DFT results

trigonal PdAu5Ga2Bi2 [P3m1] by PET-OMat-S (machine-learned potential) (remark: doubtful: it relaxed to a cell whose proportions differ from the given one's by over 8%) => formation energy -0.1 eV/atom